We ran r2SCAN on TiTaPdPt [P4mm] and found that its bulk modulus B_0 is 202 GPa. When trigonal thulium(III) hydride [No. 165] is calculated with r2SCAN, the bulk modulus B_0 is 90 GPa. When Nb6PtAl [Pm-3] is calculated with r2SCAN, the bulk modulus B_0 is 192 GPa. When monoclinic ZnSr2Si [No. 11] is calculated with r2SCAN, the bulk modulus B_0 is 35 GPa. When trigonal ZnBaOSe [No. 156] is calculated with r2SCAN, the bulk modulus B_0 is 57 GPa. We ran r2SCAN on monoclinic Sc2MnSe2S2 [No. 8] and found that its bulk modulus B_0 is 61 GPa. We ran r2SCAN+rVV10 on monoclinic AuSbSe [No. 8] and found that its bulk modulus B_0 is 39 GPa. When hexagonal MoZrP [No. 189] is calculated with r2SCAN, the bulk modulus B_0 is 206 GPa. We ran r2SCAN on orthorhombic PdCa [No. 62] and found that its bulk modulus B_0 is 53 GPa. We ran r2SCAN on orthorhombic Zn3Ca2 [No. 63] and found that its bulk modulus B_0 is 39 GPa. We ran r2SCAN+U+rVV10 on CuMn2O6 [P-31m] and found that its bulk modulus B_0 is 74 GPa. We ran r2SCAN on rhombohedral Zn7Pd2Mg3 [No. 166] and found that its bulk modulus B_0 is 86 GPa. We ran r2SCAN on La4Ni3Pb4 [R3] and found that its bulk modulus B_0 is 53 GPa. When cubic Ga12IrY4 [No. 229] is calculated with r2SCAN, the bulk modulus B_0 is 91 GPa. When hexagonal Ti4C2BiAs [No. 187] is calculated with r2SCAN, the bulk modulus B_0 is 145 GPa. We ran r2SCAN on Al2HfO5 [Cmcm] and found that its bulk modulus B_0 is 178 GPa. When Mg3RhPd [Cmcm] is calculated with r2SCAN, the bulk modulus B_0 is 80 GPa. We ran r2SCAN on tetragonal GaPt6Hf [No. 123] and found that its bulk modulus B_0 is 241 GPa. When tetragonal Rh4Mg3Si [No. 139] is calculated with r2SCAN, the bulk modulus B_0 is 157 GPa. When monoclinic InRuLa [No. 12] is calculated with r2SCAN, the bulk modulus B_0 is 70 GPa. When monoclinic C12H8CdI2N4O [No. 4] is calculated with r2SCAN+rVV10, the bulk modulus B_0 is 13 GPa. When tetragonal Al5RhCr [No. 123] is calculated with r2SCAN, the bulk modulus B_0 is 110 GPa. When monoclinic VNbS5 [No. 11] is calculated with r2SCAN+rVV10, the bulk modulus B_0 is 40 GPa. We ran r2SCAN on Ta2NbO6 [P42/mnm] and found that its bulk modulus B_0 is 247 GPa. When Pd2AuZn9 [P4/mmm] is calculated with r2SCAN, the bulk modulus B_0 is 127 GPa. We ran r2SCAN on cubic BiAuZr6 [No. 200] and found that its bulk modulus B_0 is 112 GPa. We ran r2SCAN on tetragonal Ir5Mg3Si2 [No. 127] and found that its bulk modulus B_0 is 177 GPa. We ran r2SCAN on tetragonal Pd8Co [No. 139] and found that its bulk modulus B_0 is 182 GPa. We ran r2SCAN on monoclinic Ag3Pd2Ca2 [No. 12] and found that its bulk modulus B_0 is 71 GPa. When monoclinic Cu3Pt2Pd4 [No. 12] is calculated with r2SCAN, the bulk modulus B_0 is 192 GPa. We ran r2SCAN on triclinic SrLiP3O9 [No. 2] and found that its bulk modulus B_0 is 50 GPa. We ran r2SCAN on tetragonal Ga2Ru3Ti [No. 123] and found that its bulk modulus B_0 is 228 GPa.